Simulation summary

r2SCAN+rVV10 run on zinc-blende-type ZnO alloyed with Na and Al at cation fractions of 16.7% and 16.7%, respectively, 0 GPa, Zn₃₂Na₈Al₈O₄₈ quasirandom supercell, single configuration (remark: not checked against measurements) finished: relative energy with respect to the wurtzite phase = 2.6 meV per formula unit
r2SCAN meta-GGA run on zinc-blende-type AlN alloyed with Zn and Zr at cation fractions of 12.5% and 12.5%, respectively, 0 GPa, Al₃₆Zn₆Zr₆N₄₈ quasirandom supercell, single configuration (remark: not checked against measurements) finished: relative energy with respect to the wurtzite phase = 31.4 meV per formula unit
DFT (PBEsol) run on zinc blende Al₀.₈₃Sc₀.₁₇N doped with 33.3% Ga on the cation sites, 0 GPa, Al₂₄Ga₁₆Sc₈N₄₈ quasirandom supercell, single configuration (remark: not checked against measurements) finished: relative energy with respect to the wurtzite phase = 51.8 meV per formula unit
r2SCAN meta-GGA run on layered hexagonal phase of Al₀.₆₇Sc₀.₃₃N with a gallium cation fraction of 25%, constrained to stay flat, 0 GPa, Al₂₀Sc₁₆Ga₁₂N₄₈ quasirandom supercell, single configuration (remark: not checked against measurements) finished: relative energy with respect to the wurtzite phase = 147.6 meV per formula unit
DFT (PBEsol) run on zinc blende AlN doped with 16.7% Sb on the cation sites, 0 GPa, Al₄₀Sb₈N₄₈ quasirandom supercell, single configuration (remark: not checked against measurements) finished: relative energy with respect to the wurtzite phase = 7.7 meV per formula unit
DFT-LDA run on rock salt AlN with Be on 12.5% of the cation sites and Si on 12.5% of the cation sites, stress-free, one quasi-random Al36Be6Si6N48 cell (remark: the same calculation in r2SCAN+rVV10 missed its lab check) finished: relative energy with respect to the wurtzite phase = 294.9 meV per formula unit
DFT (PBEsol) run on Ca/Ta co-doped rocksalt GaN with 8.33% Ca and 4.17% Ta on the cation sites, 0 GPa, Ga₄₂Ca₄Ta₂N₄₈ quasirandom supercell, single configuration (remark: the same calculation in r2SCAN+rVV10 missed its lab check) finished: relative energy with respect to the wurtzite phase = 643.7 meV per formula unit
r2SCAN meta-GGA run on layered hexagonal (held flat) AlN with Sc on 50% of the cation sites, with the dopants filling adjacent basal planes in turn, stress-free, Al24Sc24N48 cell (remark: not checked against measurements) finished: relative energy with respect to the wurtzite phase = -20.6 meV per formula unit
HSE06 on r2SCAN+rVV10 geometries run on indium-doped Ga₀.₇₅Sc₀.₂₅N, rocksalt phase, doping level 16.7% of cation sites, 0 GPa, Ga₂₈Sc₁₂In₈N₄₈ quasirandom supercell, single configuration (remark: the same calculation in r2SCAN+rVV10 missed its lab check) finished: relative energy with respect to the wurtzite phase = 491.9 meV per formula unit
DFT (PBEsol) run on zinc blende AlN doped with 8.33% Y on the cation sites, 0 GPa, Al₄₄Y₄N₄₈ quasirandom supercell, single configuration (remark: not checked against measurements) finished: relative energy with respect to the wurtzite phase = 83.6 meV per formula unit
DFT-LDA run on layered hexagonal phase of Ga₀.₇₅Sc₀.₂₅N with an indium cation fraction of 12.5%, constrained to stay flat, 0 GPa, Ga₃₀Sc₁₂In₆N₄₈ quasirandom supercell, single configuration (remark: not checked against measurements) finished: relative energy with respect to the wurtzite phase = 234.8 meV per formula unit
DFT-LDA run on yttrium-doped GaN, rocksalt phase, doping level 16.7% of cation sites, 0 GPa, Ga₄₀Y₈N₄₈ quasirandom supercell, single configuration (remark: the same calculation in r2SCAN+rVV10 missed its lab check) finished: relative energy with respect to the wurtzite phase = 595.3 meV per formula unit
r2SCAN+rVV10 run on cubic (B1) Al₀.₆₇Sc₀.₃₃N with 18.8% Ca on the cation sublattice and 6.25% compensating vacancies on the N sublattice, 0 GPa, Al₂₃Sc₁₆Ca₉N₄₅ quasirandom supercell, single configuration (remark: this method missed its lab check) finished: relative energy with respect to the wurtzite phase = 9.3 meV per formula unit
r2SCAN meta-GGA run on zinc-blende-type AlN alloyed with Mg and Hf at cation fractions of 4.17% and 4.17%, respectively, 0 GPa, Al₄₄Mg₂Hf₂N₄₈ quasirandom supercell, single configuration (remark: not checked against measurements) finished: relative energy with respect to the wurtzite phase = 66.0 meV per formula unit
HSE06 on r2SCAN+rVV10 geometries run on zinc blende GaN doped with 2.08% B on the cation sites, 0 GPa, Ga₄₇BN₄₈ quasirandom supercell, single configuration (remark: not checked against measurements) finished: relative energy with respect to the wurtzite phase = 17.2 meV per formula unit
r2SCAN meta-GGA run on zinc blende AlN doped with 4.17% Lu on the cation sites, 0 GPa, Al₄₆Lu₂N₄₈ quasirandom supercell, single configuration (remark: not checked against measurements) finished: relative energy with respect to the wurtzite phase = 54.5 meV per formula unit